DFT results

Within r2SCAN+D3(BJ), Mo substituting for Nb in NbSe2Cl2 [P-1] (1 in 6) (remark: doubtful: the cells may differ in a second way, such as a distortion that only some of them made, so their differences needn't come from the stated change) is found to have a mean distance from the doped site to its 9 nearest neighbours of 2.674 Å.